DFT results

As₂Fe₂H₂O₁₀Zn in P2₁/c
functional: r2SCAN+U shifted to the HSE06 gap
refractive index at long wavelengths: 1.87
electronic permittivity: 3.50
refractive index at 589 nm: 1.92
birefringence at long wavelengths: 0.048
birefringence at 589 nm: 0.052
Abbe number: 24
experimental value: As2Fe2H2O10Zn (phase not stated): refractive index 1.94 (at 589 nm, only one index listed)

BaO₆PoTi in P-31c
functional: r2SCAN shifted to the HSE06 gap
refractive index at long wavelengths: 2.06
electronic permittivity: 4.26
refractive index at 589 nm: 2.16
birefringence at long wavelengths: 0.175
birefringence at 589 nm: 0.229
Abbe number: 13

C₇H₁₀AgN₃O₃ in P-1
functional: r2SCAN+rVV10 shifted to the HSE06 gap
refractive index at long wavelengths: 1.78
electronic permittivity: 3.18
refractive index at 589 nm: 1.82
birefringence at long wavelengths: 0.241
birefringence at 589 nm: 0.264
Abbe number: 28

ordered Rb₃OBr₀.₅Cl₀.₅ in Cmmm
functional: r2SCAN+rVV10 shifted to the HSE06 gap
refractive index at long wavelengths: 1.66
electronic permittivity: 2.76
refractive index at 589 nm: 1.73
birefringence at long wavelengths: 0.016
birefringence at 589 nm: 0.020
onset of direct absorption at 1 per μm: 1.92 eV

BaO₆SeW in P2₁/c
functional: r2SCAN shifted to the HSE06 gap
refractive index at long wavelengths: 1.97
electronic permittivity: 3.87
refractive index at 589 nm: 2.01
birefringence at long wavelengths: 0.162
birefringence at 589 nm: 0.178
Abbe number: 33

K2PbI2F2 in I4/mmm
functional: r2SCAN shifted to the HSE06 gap + spin-orbit coupling
refractive index at long wavelengths: 1.93
electronic permittivity: 3.72
refractive index at 589 nm: 2.02
birefringence at long wavelengths: 0.348
birefringence at 589 nm: 0.454
Abbe number: 12

Ba₂FeO₅Sc in P2₁/m
functional: r2SCAN+U shifted to the HSE06 gap
refractive index at long wavelengths: 1.99
electronic permittivity: 3.95
refractive index at 589 nm: 2.04
birefringence at long wavelengths: 0.016
birefringence at 589 nm: 0.018
Abbe number: 28

krautite MnHAsO₄·H₂O
functional: r2SCAN+U+rVV10 shifted to the HSE06 gap
refractive index at long wavelengths: 1.67
electronic permittivity: 2.80
refractive index at 589 nm: 1.69
birefringence at long wavelengths: 0.042
birefringence at 589 nm: 0.046
Abbe number: 46
experimental value: refractive index 1.686 (krautite, at 589 nm, greatest principal value)

black orthorhombic cesium lead iodide
functional: r2SCAN shifted to the HSE06 gap + spin-orbit coupling
refractive index at long wavelengths: 2.38
electronic permittivity: 5.65
refractive index at 589 nm: 2.91
birefringence at long wavelengths: 0.093
birefringence at 589 nm: 0.159
onset of direct absorption at 1 per μm: 1.43 eV
experimental value: CsPbI3 (phase not stated): refractive index 2.46 (at 435 nm)

Li4Mn3SnO8 in C2/m
functional: r2SCAN+U shifted to the HSE06 gap
refractive index at long wavelengths: 1.99
electronic permittivity: 3.98
refractive index at 589 nm: 2.08
birefringence at long wavelengths: 0.154
birefringence at 589 nm: 0.180
onset of direct absorption at 1 per μm: 2.33 eV

Ag₆Cl₂SSe in P1
functional: r2SCAN shifted to the HSE06 gap
refractive index at long wavelengths: 2.50
electronic permittivity: 6.27
refractive index at 589 nm: 2.81
birefringence at long wavelengths: 0.144
birefringence at 589 nm: 0.216
onset of direct absorption at 1 per μm: 2.17 eV

As₂CuK₂Rb₃ in R-3m
functional: r2SCAN+rVV10 shifted to the HSE06 gap
refractive index at long wavelengths: 2.42
electronic permittivity: 5.85
refractive index at 589 nm: 2.89
birefringence at long wavelengths: 0.303
birefringence at 589 nm: 0.552
onset of direct absorption at 1 per μm: 2.18 eV

AlFeLa₃S₇ in P6₃
functional: r2SCAN shifted to the HSE06 gap
refractive index at long wavelengths: 2.34
electronic permittivity: 5.49
refractive index at 589 nm: 2.43
birefringence at long wavelengths: 0.017
birefringence at 589 nm: 0.021
Abbe number: 20

CoF₄K in Cmcm
functional: r2SCAN+U shifted to the HSE06 gap
refractive index at long wavelengths: 1.53
electronic permittivity: 2.33
refractive index at 589 nm: 1.55
birefringence at long wavelengths: 0.078
birefringence at 589 nm: 0.086
Abbe number: 29

zinc selenide in R3m
functional: r2SCAN shifted to the HSE06 gap
refractive index at long wavelengths: 2.46
electronic permittivity: 6.04
refractive index at 589 nm: 2.62
birefringence at long wavelengths: 0.005
birefringence at 589 nm: 0.004
onset of direct absorption at 1 per μm: 2.47 eV
experimental value: ZnSe (F-43m): refractive index 2.43 (IR window material); ZnSe (cubic, F-43m): electronic permittivity 5.9

F₆MoNaPb in P-31c
functional: r2SCAN+U shifted to the HSE06 gap
refractive index at long wavelengths: 1.63
electronic permittivity: 2.66
refractive index at 589 nm: 1.66
birefringence at long wavelengths: 0.006
birefringence at 589 nm: 0.006
Abbe number: 33

OSe₂Tl₆ in C2/m
functional: r2SCAN+rVV10 shifted to the HSE06 gap
refractive index at long wavelengths: 3.68
electronic permittivity: 13.5
refractive index at 589 nm: 4.37
birefringence at long wavelengths: 0.325
birefringence at 589 nm: 0.958
onset of direct absorption at 1 per μm: 1.03 eV

CrP₂RbS₅Se₂ in C2
functional: r2SCAN+rVV10 shifted to the HSE06 gap
refractive index at long wavelengths: 2.36
electronic permittivity: 5.57
refractive index at 589 nm: 2.52
birefringence at long wavelengths: 0.174
birefringence at 589 nm: 0.236
Abbe number: 9.7

O₂SbSrTe in Cmcm
functional: r2SCAN shifted to the HSE06 gap
refractive index at long wavelengths: 5.15
electronic permittivity: 26.5
birefringence at long wavelengths: 3.864
birefringence at 589 nm: 1.857

F₅InZn in C2/c
functional: r2SCAN shifted to the HSE06 gap
refractive index at long wavelengths: 1.47
electronic permittivity: 2.16
refractive index at 589 nm: 1.48
birefringence at long wavelengths: 0.023
birefringence at 589 nm: 0.024
Abbe number: 73

BaDy₂Se₄ in Pnma
functional: r2SCAN+rVV10 shifted to the HSE06 gap
refractive index at long wavelengths: 2.49
electronic permittivity: 6.21
refractive index at 589 nm: 2.67
birefringence at long wavelengths: 0.058
birefringence at 589 nm: 0.081
onset of direct absorption at 1 per μm: 2.88 eV

Ba₂O₆SrW in I4/m
functional: r2SCAN shifted to the HSE06 gap
refractive index at long wavelengths: 2.03
electronic permittivity: 4.11
refractive index at 589 nm: 2.08
birefringence at long wavelengths: 0.017
birefringence at 589 nm: 0.017
Abbe number: 28

B₃I₃O₁₃Pb₁₀ in Cc
functional: r2SCAN shifted to the HSE06 gap
refractive index at long wavelengths: 2.22
electronic permittivity: 4.94
refractive index at 589 nm: 2.33
birefringence at long wavelengths: 0.060
birefringence at 589 nm: 0.075
Abbe number: 16

CoF₆KSc in P312
functional: r2SCAN+U shifted to the HSE06 gap
refractive index at long wavelengths: 1.43
electronic permittivity: 2.05
refractive index at 589 nm: 1.44
birefringence at long wavelengths: 0.027
birefringence at 589 nm: 0.029
Abbe number: 75

F₆IrPd in R-3
functional: r2SCAN shifted to the HSE06 gap
refractive index at long wavelengths: 2.03
electronic permittivity: 4.13
refractive index at 589 nm: 2.43
birefringence at long wavelengths: 0.146
birefringence at 589 nm: 0.469
onset of direct absorption at 1 per μm: 2.04 eV

CaLa2CrO6 in P-1
functional: r2SCAN+U shifted to the HSE06 gap
refractive index at long wavelengths: 2.13
electronic permittivity: 4.54
refractive index at 589 nm: 2.20
birefringence at long wavelengths: 0.130
birefringence at 589 nm: 0.168
onset of direct absorption at 1 per μm: 2.94 eV

CdCr₂O₁₄P₄ in P-1
functional: r2SCAN+U shifted to the HSE06 gap
refractive index at long wavelengths: 1.74
electronic permittivity: 3.02
refractive index at 589 nm: 1.76
birefringence at long wavelengths: 0.029
birefringence at 589 nm: 0.031
Abbe number: 49

CeNa₃Se₆Y₂ in C2/m
functional: r2SCAN+rVV10 shifted to the HSE06 gap
refractive index at long wavelengths: 2.15
electronic permittivity: 4.60
refractive index at 589 nm: 2.21
birefringence at long wavelengths: 0.096
birefringence at 589 nm: 0.112
Abbe number: 23

strontium diazenide in P4₂/mnm
functional: r2SCAN shifted to the HSE06 gap
refractive index at long wavelengths: 2.68
electronic permittivity: 7.17
refractive index at 589 nm: 3.88
birefringence at long wavelengths: 0.105
birefringence at 589 nm: 1.029
onset of direct absorption at 1 per μm: 1.49 eV

Br₆Na₂RbTl in R3
functional: r2SCAN+rVV10 shifted to the HSE06 gap
refractive index at long wavelengths: 1.88
electronic permittivity: 3.52
refractive index at 589 nm: 2.00
birefringence at long wavelengths: 0.003
birefringence at 589 nm: 0.001
onset of direct absorption at 1 per μm: 2.71 eV

BaLa₂S₄ in Pnma
functional: r2SCAN+rVV10 shifted to the HSE06 gap
refractive index at long wavelengths: 2.37
electronic permittivity: 5.63
refractive index at 589 nm: 2.51
birefringence at long wavelengths: 0.015
birefringence at 589 nm: 0.013
onset of direct absorption at 1 per μm: 3.26 eV

Se in C2221
functional: r2SCAN+rVV10 shifted to the HSE06 gap
refractive index at long wavelengths: 2.84
electronic permittivity: 8.08
refractive index at 589 nm: 3.45
birefringence at long wavelengths: 0.381
birefringence at 589 nm: 0.698
onset of direct absorption at 1 per μm: 2.27 eV
experimental value: Se (amorphous): refractive index 2.45 (at 2000 nm), electronic permittivity 5.95 (square of refractive index); Se (trigonal, P3121): size of the birefringence 1.04